r2SCAN+rVV10 predicts that monoclinic Co₃Ni₂Zn (C2/m, monoclinic) has a density ρ of 9.14 g cm⁻³, a formation energy ΔE_cp relative to the most competing phases of 116 meV per atom, a crystal binding energy relative to isolated atoms of 4.40 eV atom⁻¹ and a DOS(E_F) of 0.84 per eV per atom.
r2SCAN+D4 predicts that triclinic H₂PO₂Cl (P1, triclinic) has a density ρ of 1.84 g cm⁻³ and a formation energy ΔE_cp relative to the most competing phases of 65 meV per atom.
r2SCAN+rVV10 predicts that Cs2SiSb2 (Ibam) has a density ρ of 4.24 g cm⁻³, a formation energy ΔE_cp relative to the most competing phases of 40 meV per atom and a crystal binding energy relative to isolated atoms of 2.85 eV atom⁻¹.
DFT (PBE) predicts that VFeSb (F-43m) has a density ρ of 7.81 g cm⁻³, a formation energy ΔE_cp relative to the most competing phases of -84 meV per atom and a crystal binding energy relative to isolated atoms of 4.54 eV atom⁻¹.
r2SCAN+U predicts that tetragonal Rb₂MgCrF₆ (I4/mmm, tetragonal) has a density ρ of 4.18 g cm⁻³ and a formation energy ΔE_cp relative to the most competing phases of 23 meV per atom.
r2SCAN meta-GGA gives L21-Ni₂TiAl a density ρ of 6.39 g cm⁻³, a formation energy ΔE_cp relative to the most competing phases of -53 meV per atom, a crystal binding energy relative to isolated atoms of 5.03 eV atom⁻¹ and a DOS(E_F) of 0.83 per eV per atom. As measured, it has a density of 6.38 g/cm³ (DO3).
DFT (PBE) predicts that trigonal CaIr₂O₆ (P3̄1m, trigonal) has a density ρ of 7.25 g cm⁻³ and a crystal binding energy relative to isolated atoms of 5.19 eV atom⁻¹.
r2SCAN+U+rVV10 gives tetragonal Mn₂O(SO₄) (I4₁/amd, tetragonal) a density ρ of 3.78 g cm⁻³ and a formation energy ΔE_cp relative to the most competing phases of 61 meV per atom.
r2SCAN+rVV10 gives OsWO2Cl6 (Pc) a density ρ of 4.83 g cm⁻³, a formation energy ΔE_cp relative to the most competing phases of 97 meV per atom and a crystal binding energy relative to isolated atoms of 4.20 eV atom⁻¹.
DFT (PBE) predicts that cubic DyPtAuIn (F4̄3m, cubic) has a density ρ of 13.51 g cm⁻³, a formation energy ΔE_cp relative to the most competing phases of 47 meV per atom and a DOS(E_F) of 0.47 per eV per atom.
r2SCAN+U predicts that monoclinic SrAg₂MnV₂O₈ (C2/c, monoclinic) has a density ρ of 5.14 g cm⁻³ and a formation energy ΔE_cp relative to the most competing phases of 23 meV per atom.
r2SCAN+U gives orthorhombic K₃Ni₂F₁₀ (Pmmm, orthorhombic) a density ρ of 2.73 g cm⁻³, a formation energy ΔE_cp relative to the most competing phases of 107 meV per atom and a DOS(E_F) of 0.04 per eV per atom.
r2SCAN meta-GGA predicts that tetragonal Ni₅Si₂B (I4/mcm, tetragonal) has a density ρ of 7.45 g cm⁻³, a formation energy ΔE_cp relative to the most competing phases of 19 meV per atom, a crystal binding energy relative to isolated atoms of 5.29 eV atom⁻¹ and a DOS(E_F) of 0.30 per eV per atom.
r2SCAN+rVV10 gives SrPbP2Se6 (Pc) a density ρ of 5.23 g cm⁻³, a formation energy ΔE_cp relative to the most competing phases of 1 meV per atom and a crystal binding energy relative to isolated atoms of 3.61 eV atom⁻¹.
r2SCAN meta-GGA gives hexagonal lithium caesium sulphate (CsLiSO₄) (P6₃, hexagonal) a density ρ of 3.42 g cm⁻³, a formation energy ΔE_cp relative to the most competing phases of 10 meV per atom and a crystal binding energy relative to isolated atoms of 4.42 eV atom⁻¹.
r2SCAN+rVV10 predicts that tetragonal LiZn₂AlSe₄ (I4̄2m, tetragonal) has a density ρ of 4.43 g cm⁻³, a formation energy ΔE_cp relative to the most competing phases of 6 meV per atom and a crystal binding energy relative to isolated atoms of 3.47 eV atom⁻¹.
r2SCAN+rVV10 gives RbCu3I4 (P2) a density ρ of 4.94 g cm⁻³, a formation energy ΔE_cp relative to the most competing phases of 35 meV per atom and a crystal binding energy relative to isolated atoms of 2.92 eV atom⁻¹.
r2SCAN meta-GGA gives tetragonal chromium(III) tantalate (CrTaO₄) (I4₁md, tetragonal) a density ρ of 7.56 g cm⁻³, a formation energy ΔE_cp relative to the most competing phases of -17 meV per atom and a crystal binding energy relative to isolated atoms of 6.64 eV atom⁻¹.
r2SCAN+U gives rhombohedral Cs₇Na₅Ce₄F₂₄ (R3m, rhombohedral) a density ρ of 4.40 g cm⁻³ and a formation energy ΔE_cp relative to the most competing phases of 30 meV per atom.
r2SCAN meta-GGA gives hexagonal SrPa₂O₆ (P6₃/mcm, hexagonal) a density ρ of 6.74 g cm⁻³ and a crystal binding energy relative to isolated atoms of 7.17 eV atom⁻¹.
DFT (PBE) gives A15 Ta₃Au (Pm3̄n, cubic) a density ρ of 17.08 g cm⁻³, a formation energy ΔE_cp relative to the most competing phases of 50 meV per atom, a crystal binding energy relative to isolated atoms of 6.91 eV atom⁻¹ and a DOS(E_F) of 1.86 per eV per atom.
r2SCAN+U predicts that trigonal NaNiF₄ (P312, trigonal) has a density ρ of 3.50 g cm⁻³.
r2SCAN+rVV10 gives palmierite-type Ba₃Nb₂O₈ a density ρ of 5.41 g cm⁻³, a formation energy ΔE_cp relative to the most competing phases of 45 meV per atom and a crystal binding energy relative to isolated atoms of 6.51 eV atom⁻¹.
DFT (PBE) predicts that PrSCl (P21/c) has a density ρ of 4.06 g cm⁻³ and a formation energy ΔE_cp relative to the most competing phases of -19 meV per atom.